RPA, on RPBE's structures gives the (001) surface of YB2C2 (P4/mbm) a ΔE_ads of CO at the RPA level of -1.81 eV. B3LYP predicts that Cd11In(CN2)12 (C2/m) (remark: the magnetic order is undecided) has a maximum magnetic moment on an individual atom of 0.24 μB and a volume magnetization μ_0M of 0.02 T. r²SCAN predicts that Ru2PuCa2 (C2/c) has a B_0 of 60 GPa. r²SCAN gives Zr4Ir2N (Fd-3m) a density of 10.58 g/cm^3, a decomposition energy (negative if stable) of -14 meV per atom, an E_coh of 7.16 eV atom⁻¹ and a total density of states (TDOS) at E_F of 0.73 per eV per atom.